Calculated properties

[r²SCAN] K4GeO4 [P21/c]: stiffness coefficient c11 = 63.0 GPa, stiffness coefficient c12 = 27.7 GPa, stiffness coefficient c13 = 25.2 GPa, stiffness coefficient c22 = 66.0 GPa, stiffness coefficient c23 = 18.1 GPa, stiffness coefficient c33 = 61.2 GPa
[r²SCAN] SrIr2Zn2B [#123]: stiffness coefficient c11 = 346 GPa, stiffness coefficient c12 = 82.1 GPa, stiffness coefficient c13 = 48.0 GPa, stiffness coefficient c33 = 186 GPa, stiffness coefficient c44 = 58.9 GPa, stiffness coefficient c66 = 86.1 GPa
[r²SCAN] Mn4Te3Se [P-6m2]: stiffness coefficient c11 = 91.6 GPa, stiffness coefficient c12 = 41.7 GPa, stiffness coefficient c13 = 36.6 GPa, stiffness coefficient c33 = 103 GPa, stiffness coefficient c44 = 19.6 GPa
[r²SCAN] MgTiNiPt [#216]: stiffness coefficient c11 = 184 GPa, stiffness coefficient c12 = 141 GPa, stiffness coefficient c44 = 91.8 GPa
[r2SCAN+rVV10] C12H12Br4CuN2 [#2]: stiffness coefficient c11 = 18.7 GPa, stiffness coefficient c12 = 10.1 GPa, stiffness coefficient c13 = 5.2 GPa, stiffness coefficient c22 = 14.7 GPa, stiffness coefficient c23 = 7.6 GPa, stiffness coefficient c33 = 25.0 GPa
[r2SCAN+rVV10] C20H38N2O8 [P-1]: stiffness coefficient c24 = -1.7 GPa, stiffness coefficient c25 = 1.4 GPa, stiffness coefficient c26 = 3.1 GPa, stiffness coefficient c34 = 0.1 GPa, stiffness coefficient c35 = -2.2 GPa, stiffness coefficient c36 = -0.1 GPa
[r²SCAN] Ca2Zn2GeSi [#187]: stiffness coefficient c11 = 162 GPa, stiffness coefficient c12 = 30.1 GPa, stiffness coefficient c13 = 27.6 GPa, stiffness coefficient c33 = 70.3 GPa, stiffness coefficient c44 = 39.8 GPa
[r²SCAN] HfMoSi [Pnma]: stiffness coefficient c11 = 335 GPa, stiffness coefficient c12 = 166 GPa, stiffness coefficient c13 = 101 GPa, stiffness coefficient c22 = 273 GPa, stiffness coefficient c23 = 126 GPa, stiffness coefficient c33 = 383 GPa